Simulation summary

r2SCAN+rVV10 predicts that the reaction Al-O + NH3 → Al-NH2 + H-O of one molecule with one Al-O bond in glassy Zr2Al2O7 (at one 1.78 Å bond picked as typical, with the attacked Al bonded to 5 O, and the leaving O to 2 Al and 1 Zr at angles of 95° and 136° to the bond, in the product) (remark: a learned potential made the glass; other bonds change too; the attacked bond doesn't fully break) has a distance from the attacked Al to the leaving O of 1.80 Å, a distance from the attacked Al to the molecule's N of 1.81 Å, a distance from the molecule's N to the transferred H of 3.34 Å and a distance from the leaving O to the transferred H of 1.04 Å.